First-principles data

1. Ti4ZnGeC2 (P-6m2): PBEsol formation energy -0.74 eV per atom
2. hexagonal K$_{5}$AgSe$_{3}$ (potassium silver selenide) (No. 189): PBEsol formation energy -0.83 eV per atom
3. monoclinic NiZrGe$_{2}$Si$_{2}$ (No. 5): PBE formation energy -0.08 eV per atom
4. Ga3AlAsSb3 (P3m1): LDA (remark: doubtful: it includes the strain energy of another functional's geometry) formation energy -0.13 eV per atom
5. orthorhombic Zn$_{6}$B$_{2}$C$_{3}$O$_{3}$ (No. 25): LDA formation energy -0.08 eV per atom
6. tetragonal TiHf$_{2}$C$_{2}$O (No. 139): PBEsol formation energy -1.50 eV per atom
7. tetragonal MoSiC$_{2}$ (No. 115): PET-OMat-S (machine-learned potential) formation energy 0.36 eV per atom
8. monoclinic Zr$_{3}$PtSi$_{4}$ (zirconium platinum silicide) (No. 6): SevenNet-0 (machine-learned potential) formation energy -0.77 eV per atom
9. monoclinic ZrNbO$_{4}$ (zirconium niobium oxide) (No. 11): PBE (remark: doubtful: it includes the strain energy of another functional's geometry) formation energy -2.87 eV per atom
10. Co2Ni2Cu (R3m): PET-OMat-S (machine-learned potential) formation energy 0.04 eV per atom
11. Hf2TiN3 (P-3m1): revPBE (remark: doubtful: it includes the strain energy of another functional's geometry) formation energy -1.55 eV per atom
12. tetragonal YH$_{2}$F (No. 123): PET-MAD-S 1.6 (machine-learned potential) formation energy -1.65 eV per atom